DFT results

Calculations on Ag at an interstitial site in baddeleyite-type HfO<sub>2</sub> (charge +2, spin 1/2, about Ci symmetry, nucleus: O with 1 Ag at 2.07 Å and 3 Hf at 2.17 to 2.20 Å, 2.07 Å from the atom with the most spin, mean of 2 alike) with hybrid DFT (HSE06) yield a principal component of A(¹⁷O) with the smallest absolute value of -13.6 MHz, an oxygen-17 hyperfine interaction tensor eigenvalue with the middle absolute value of -13.8 MHz, a largest-magnitude principal value of the ¹⁷O hyperfine tensor of -90.2 MHz and a core-polarization contribution to the ¹⁷O isotropic hyperfine coupling constant of 21.5 MHz.
Calculations on a defect pair of a N substitutional on O and a N substitutional on O in monoclinic ZrO<sub>2</sub> (space group P2<sub>1</sub>/c, #14) (charge -1, spin 1/2, on the O site with 4 Zr at a mean 2.21 Å and the O site with 4 Zr at a mean 2.21 Å, about Ci symmetry, nucleus: O with 3 Zr at 2.04 to 2.13 Å, 2.97 Å from the atom with the most spin, mean of 2 alike) with hybrid DFT (HSE06) (remark: this charge is never the stable one) yield a principal component of A(¹⁷O) with the smallest absolute value of -1.82 MHz, an oxygen-17 hyperfine interaction tensor eigenvalue with the middle absolute value of -2.03 MHz, a largest-magnitude principal value of the ¹⁷O hyperfine tensor of -5.71 MHz and a core-polarization contribution to the ¹⁷O isotropic hyperfine coupling constant of 0.86 MHz.
With hybrid DFT (HSE06), we obtain for a defect pair of a Cl substitutional on O and a Ge substitutional on Al in alpha-Al<sub>2</sub>O<sub>3</sub> (charge +1, spin 1/2, about C1 symmetry, nucleus: O with 3 Al at 1.86 to 1.98 Å and 1 Ge at 1.95 Å, 1.95 Å from the atom with the most spin) (remark: this charge is never the stable one) a principal component of A(¹⁷O) with the smallest absolute value of -92.7 MHz, an oxygen-17 hyperfine interaction tensor eigenvalue with the middle absolute value of -92.8 MHz, a largest-magnitude principal value of the ¹⁷O hyperfine tensor of -152 MHz and a core-polarization contribution to the ¹⁷O isotropic hyperfine coupling constant of 14.9 MHz.
With hybrid DFT (HSE06), we obtain for a Cr substitutional on Hf in ordered Hf<sub>0.5</sub>Zr<sub>0.5</sub>O<sub>2</sub> (space group Pc, #7) (polar orthorhombic phase, Hf and Zr in alternate (001) planes, charge 0, spin 1, about C1 symmetry, nucleus: O with 1 Cr at 1.79 Å, 1 Hf at 2.32 Å and 1 Zr at 2.32 Å, 1.79 Å from the atom with the most spin) a principal component of A(¹⁷O) with the smallest absolute value of 7.20 MHz, an oxygen-17 hyperfine interaction tensor eigenvalue with the middle absolute value of -10.4 MHz, a largest-magnitude principal value of the ¹⁷O hyperfine tensor of 19.0 MHz and a core-polarization contribution to the ¹⁷O isotropic hyperfine coupling constant of -4.93 MHz.